Calculated properties

an adlayer of MoCp on Mo/Si-terminated tetragonal MoSi2(110), 1.61 nm² cell / rev-vdW-DF2 / work function Φ at 0.6 nm⁻² 4.17 eV / mean atoms-in-molecules (Bader) net charge per adsorbate at 0.6 per square nanometre 0.17 e / work function Φ at 1.9 nm⁻² 3.80 eV / mean atoms-in-molecules (Bader) net charge per adsorbate at 1.9 per square nanometre 0.02 e / work function Φ at 2.5 nm⁻² 3.73 eV / mean atoms-in-molecules (Bader) net charge per adsorbate at 2.5 per square nanometre 0.04 e
adlayer of chd on Ru/Si-terminated CsCl-type RuSi(110), 1.7 nm² cell, chd: 1,3-cyclohexadiene / rev-vdW-DF2 / work function Φ at 2.4 nm⁻² 3.60 eV / mean atoms-in-molecules (Bader) net charge per adsorbate at 2.4 per square nanometre -0.43 e
Pt (Fm-3m), free-standing 0.69 nm thick (110) film, 5 atomic layers / r2SCAN on rescaled PBEsol geometries (remark: this method missed its lab check on elements' work functions) / electron work function 5.02 eV
CN/TiN(100), N/Ti-terminated surface, supercell area of 1.07 nm² / rev-vdW-DF2 / work function Φ at 3.7 nm⁻² 5.84 eV / mean atoms-in-molecules (Bader) net charge per adsorbate at 3.7 per square nanometre -0.71 e / work function Φ at 4.7 nm⁻² 6.18 eV / mean atoms-in-molecules (Bader) net charge per adsorbate at 4.7 per square nanometre -0.68 e / work function Φ at 5.6 nm⁻² 6.44 eV / mean atoms-in-molecules (Bader) net charge per adsorbate at 5.6 per square nanometre -0.66 e
an adlayer of atomic F on Si-terminated CoSi2(111), 1.12 nm² cell / rev-vdW-DF2 (remark: the surface itself rearranges; the thin slab's top layer has slid) / work function Φ at 8.1 nm⁻² 7.00 eV / mean atoms-in-molecules (Bader) net charge per adsorbate at 8.1 per square nanometre -0.84 e
NO adlayer on the Si/Ti-terminated C54-TiSi₂(131) surface (a < b < c), supercell area of 1.11 nm² / rev-vdW-DF2 / work function Φ at 0.9 nm⁻² 4.75 eV / mean atoms-in-molecules (Bader) net charge per adsorbate at 0.9 per square nanometre -1.70 e / work function Φ at 3.6 nm⁻² 5.72 eV / mean atoms-in-molecules (Bader) net charge per adsorbate at 3.6 per square nanometre -1.72 e / work function Φ at 5.4 nm⁻² 6.00 eV / mean atoms-in-molecules (Bader) net charge per adsorbate at 5.4 per square nanometre -1.83 e
an adlayer of dmap on Cu(111), 1.41 nm² cell, dmap: 1-dimethylamino-2-propoxide / rev-vdW-DF2 / work function Φ at 0.7 nm⁻² 4.06 eV / mean atoms-in-molecules (Bader) net charge per adsorbate at 0.7 per square nanometre -0.51 e / work function Φ at 1.4 nm⁻² 3.46 eV / mean atoms-in-molecules (Bader) net charge per adsorbate at 1.4 per square nanometre -0.55 e / work function Φ at 2.1 nm⁻² 3.12 eV / mean atoms-in-molecules (Bader) net charge per adsorbate at 2.1 per square nanometre -0.58 e
coherently strained Ni on TiN(111) with a full O monolayer where the next N layer would sit, 3-monolayer film / r2SCAN+rVV10 (remark: an idealized termination) / work function, φ 4.18 eV / shortest distance between the first layer and substrate O atoms 1.91 angstrom / QTAIM (Bader) charge per atom of the first layer 0.28 e / magnitude of the Hirshfeld spin moment per top-layer atom 1.03 Bohr magnetons / d-band center (ε_d) of the topmost layer relative to E_F -1.80 eV
S-covered Mo(100) at a coverage of 10.1 S atoms/nm², starting from the clean surface, 0.79 nm² supercell / RPBE//r2SCAN+rVV10 (remark: r2SCAN+rVV10 missed its lab check on level shifts; r2SCAN+rVV10's magnetism here may be an artefact) / E_vac − E_F 4.51 eV / Φ(modified) − Φ(unmodified) 0.61 eV
fully strained (unrelaxed in-plane) epitaxial Zn layer on Au(110), 1 ML / r2SCAN+rVV10 (remark: includes a change of the substrate itself; a form with a torn or sheared substrate is lower) / work function, φ 4.25 eV / shortest distance between the first layer and substrate Au atoms 2.60 angstrom / QTAIM (Bader) charge per atom of the first layer 0.50 e / magnitude of the Hirshfeld spin moment per top-layer atom 0.00 Bohr magnetons
bare tungsten(110), inhibitor layer of pyridine (bound by pyridine → C5H4N* + ½ H2), surface cell area 1.48 nm², 0.7 molecules nm⁻² / r2SCAN+rVV10 / work function φ 4.54 eV
PhEt-covered ruthenium (101̄1) surface, 0.93 nm² cell, PhEt: ethylbenzene / rev-vdW-DF2 / work function Φ at 1.1 nm⁻² 4.05 eV / mean atoms-in-molecules (Bader) net charge per adsorbate at 1.1 per square nanometre -0.53 e / work function Φ at 2.2 nm⁻² 3.56 eV / mean atoms-in-molecules (Bader) net charge per adsorbate at 2.2 per square nanometre -0.54 e / work function Φ at 3.2 nm⁻² 3.22 eV / mean atoms-in-molecules (Bader) net charge per adsorbate at 3.2 per square nanometre -0.56 e
fully strained (unrelaxed in-plane) epitaxial Al layer on Rh(100), 2-monolayer film / r2SCAN+rVV10 / work function, φ 4.60 eV / shortest distance between the first layer and substrate Rh atoms 2.54 angstrom / QTAIM (Bader) charge per atom of the first layer 1.44 e / magnitude of the Hirshfeld spin moment per top-layer atom 0.00 Bohr magnetons
adsorbate layer of CH₃CH(CH₂)CH₃ on RuAl(100) with Al termination, supercell area of 1.07 nm² / rev-vdW-DF2 (remark: a forced packing, past saturation) / work function Φ at 6.5 nm⁻² 4.15 eV / mean atoms-in-molecules (Bader) net charge per adsorbate at 6.5 per square nanometre -0.75 e / work function Φ at 8.4 nm⁻² 3.60 eV / mean atoms-in-molecules (Bader) net charge per adsorbate at 8.4 per square nanometre -0.71 e
NiSi (Pnma, No. 62), substrate-free layer, 1.84 nm thick, parallel to the (010) plane, 11 ML thick / RPBE on rescaled r2SCAN geometries (remark: this method missed its lab check on elements' work functions) / electron work function 4.65 eV
fully strained (unrelaxed in-plane) epitaxial Al layer on V(100), 3-monolayer film / r2SCAN+rVV10 (remark: the slab's magnetism may be an artefact) / work function, φ 4.20 eV / shortest distance between the first layer and substrate V atoms 2.60 angstrom / QTAIM (Bader) charge per atom of the first layer -0.06 e / magnitude of the Hirshfeld spin moment per top-layer atom 0.00 Bohr magnetons
Al₂Cu (I4/mcm, No. 140), substrate-free layer, 1.1 nm thick, parallel to the (100) plane, 11 atomic planes thick, aluminum outermost on each side, initially 1.09 Å from the aluminum plane beneath / PBEsol on rescaled r2SCAN geometries (remark: this method missed its lab check on elements' work functions) / electron work function 4.46 eV
Ir (Fm-3m), free-standing 2.32 nm thick (110) film, 17 atomic layers / RPBE on rescaled r2SCAN geometries (remark: this method missed its lab check on elements' work functions) / electron work function 4.75 eV
an adlayer of NO on Al/Sc-terminated Al3Sc(111), 1.16 nm² cell / rev-vdW-DF2 / work function Φ at 0.9 nm⁻² 4.76 eV / mean atoms-in-molecules (Bader) net charge per adsorbate at 0.9 per square nanometre -1.98 e / work function Φ at 3.4 nm⁻² 5.83 eV / mean atoms-in-molecules (Bader) net charge per adsorbate at 3.4 per square nanometre -1.95 e
TaAs (I4₁md, No. 109), substrate-free layer, 0.52 nm thick, parallel to the (100) plane, 3 ML thick / DFT (r2SCAN) (remark: this method missed its lab check on elements' work functions) / electron work function 4.72 eV
Ta (Im-3m), free-standing 1.4 nm thick (110) film, 6 atomic layers / PBEsol on rescaled r2SCAN geometries (remark: this method missed its lab check on elements' work functions) / electron work function 4.81 eV
adlayer of atomic N on Si-terminated IrSi(011) (axes b < a < c), supercell area of 1.57 nm² / rev-vdW-DF2 (remark: the surface itself rearranges; at best metastable in rev-vdW-DF2; the thin slab's top layer has slid) / work function Φ at 10.2 nm⁻² 5.65 eV / mean atoms-in-molecules (Bader) net charge per adsorbate at 10.2 per square nanometre -1.76 e / work function Φ at 11.4 nm⁻² 5.38 eV / mean atoms-in-molecules (Bader) net charge per adsorbate at 11.4 per square nanometre -1.70 e
Os (P6₃/mmc, No. 194), substrate-free layer, 0.65 nm thick, parallel to the (0001) plane, 3 ML thick / RPBE on rescaled r2SCAN geometries (remark: this method missed its lab check on elements' work functions) / electron work function 5.04 eV
an adlayer of AlCl on Al/Ir-terminated IrAl(110), 1.02 nm² cell / rev-vdW-DF2 (remark: the surface itself rearranges; a forced packing, past saturation) / work function Φ at 10.8 nm⁻² 4.99 eV
Br-covered Au(100) at a coverage of 5.9 Br atoms/nm², starting from the clean surface, 1.34 nm² supercell / rev-vdW-DF2//r2SCAN+rVV10 (remark: r2SCAN+rVV10 missed its lab check on level shifts) / E_vac − E_F 5.88 eV / Φ(modified) − Φ(unmodified) 0.57 eV
pseudomorphic Al on clean ZrN(100), 1 ML / r2SCAN+rVV10 / work function, φ 3.34 eV / shortest distance between the first layer and substrate N atoms 2.01 angstrom / QTAIM (Bader) charge per atom of the first layer 0.28 e / magnitude of the Hirshfeld spin moment per top-layer atom 0.00 Bohr magnetons
initially bare cubic TaN(100), after adsorbing 10.4 F per nm², 0.77 nm² cell / r2SCAN+rVV10 (remark: r2SCAN+rVV10's magnetism here may be an artefact; the slab may be too thin; the starting surface has a lower form) / E_vac − E_F 7.05 eV / Φ(modified) − Φ(unmodified) 3.93 eV
an adlayer of OH on Al/Ni-terminated NiAl(110), 0.94 nm² cell / rev-vdW-DF2 (remark: the surface itself rearranges; lies above a mixture of thinner and denser layers in rev-vdW-DF2) / work function Φ at 10.7 nm⁻² 2.64 eV / mean atoms-in-molecules (Bader) net charge per adsorbate at 10.7 per square nanometre -0.86 e
OH-covered Al-terminated γ-TiAl(110), supercell area of 1.37 nm² / rev-vdW-DF2 (remark: the surface itself rearranges) / work function Φ at 15.3 nm⁻² 2.65 eV / mean atoms-in-molecules (Bader) net charge per adsorbate at 15.3 per square nanometre -0.89 e / work function Φ at 17.5 nm⁻² 2.31 eV / mean atoms-in-molecules (Bader) net charge per adsorbate at 17.5 per square nanometre -0.88 e / work function Φ at 18.3 nm⁻² 2.33 eV / mean atoms-in-molecules (Bader) net charge per adsorbate at 18.3 per square nanometre -0.90 e
Co (P6₃/mmc, No. 194), substrate-free layer, 0.2 nm thick, parallel to the (0001) plane, thickness of 1 atomic plane / DFT-PBEsol (remark: this method missed its lab check on elements' work functions) / electron work function 5.14 eV
Rh (Fm3̄m, No. 225), substrate-free layer, 0.38 nm thick, parallel to the (100) plane, 2 ML thick / RPBE on rescaled r2SCAN geometries (remark: this method missed its lab check on elements' work functions) / electron work function 4.90 eV
an adlayer of Al(CH3) on Al-terminated Al3Ta(110), 1.4 nm² cell / rev-vdW-DF2 / work function Φ at 0.7 nm⁻² 3.97 eV / mean atoms-in-molecules (Bader) net charge per adsorbate at 0.7 per square nanometre 0.24 e / work function Φ at 5.7 nm⁻² 4.52 eV / mean atoms-in-molecules (Bader) net charge per adsorbate at 5.7 per square nanometre 0.12 e / work function Φ at 8.6 nm⁻² 4.71 eV / mean atoms-in-molecules (Bader) net charge per adsorbate at 8.6 per square nanometre 0.09 e